First-principles data

Crystal; Space group; Case; Method; Electron effective mass [m_0]
trigonal Zn3S2Se; P3m1; +4.5% biaxial strain in the (0001) plane; PBEsol; 0.13